Formula, Space group, Functional, Remark, Electron effective mass [electron masses]
rhombohedral Rb3K3Te2SSe3, R3, PBEsol, -, 0.31
triclinic Ba2Ga2Al2Se3S5, P1, PBEsol, -, 0.36
Mg3HgS3Te, Pmm2, LDA, -, 0.17
trigonal AlAgSeS, P3m1, PBEsol, -, 0.14
monoclinic InGaTe2S, Cm, HSE06+D3(BJ), -, 0.17
orthorhombic Sr2MgSb2, Cmc21, r²SCAN, -, 0.31
trigonal NaLiBe2P2, P-3m1, TASK, doubtful, 0.48
rhombohedral InGaAl3P5, R3m, r²SCAN, -, 0.36
monoclinic K2PbHfTe4, P2/m, HSE06, doubtful, 0.44
LiSr2AgO4, P4/mmm, rVV10, -, 1.00
triclinic Tl2H2TeSe, P-1, rVV10, doubtful: it relaxed to a cell whose proportions differ from the given one's by over 8%, 0.29
rhombohedral Na2Li2SrP2, R-3m, PBEsol, -, 0.39
orthorhombic Zn2AsN3, Cmc21, r2SCAN+D3(BJ), -, 0.20
monoclinic Rb2TeSOF4, Cm, r2SCAN+D4, -, 0.95
B2Al2PAs3, Cm, mTASK, doubtful, 0.25
rhombohedral SrMg2As2O8, R-3, AM05, -, 0.42
MgK2ZnH5F, I4mm, r2SCAN+D4, -, 0.38
monoclinic Au3AlRh2S6, C2/m, LDA, -, 0.51
trigonal W4Se5Te3, P3m1, r2SCAN+rVV10, -, 0.45
HgCPN, P21/m, HSE06, -, 0.81
Zn2GeSiSb3P, P1, optB88-vdW, doubtful: the gap is so narrow that the bands may be inverted, 0.14
monoclinic CdZn2SSe2, Cm, r2SCAN+D3(BJ)-ATM, -, 0.14
SbPO2F6, P-1, PBEsol+D3(BJ), -, 1.37
trigonal Cd4SSe2Te, P3m1, mBJ, -, 0.19